First-principles data

An ordered monolayer of the alkyne C14H26 (R-C≡CH → RCC* + ½ H2, R = dodecyl) on clean copper (111) surface (surface density 4.55 molecules per nm², 1 in each cell) was studied in optB88-vdW on rev-vdW-DF2 geometries (remark: not checked against measurements), where its average reaction energy per adsorbate (uncoated surface and gas as reference, negative = favourable) equals -2.01 eV.
Within r2SCAN+rVV10 on rev-vdW-DF2 geometries, an ordered monolayer of the carboxylic acid C19H38O2 (R-COOH → RCOO* + ½ H2, R = octadecyl) on clean tungsten (110) surface (surface density 4.04 molecules per nm², 2 in each cell) (remark: not checked against measurements) is found to have an average reaction energy per adsorbate (uncoated surface and gas as reference, negative = favourable) of -3.75 eV and a bare-surface work function Φ$_{0}$ of 5.01 eV.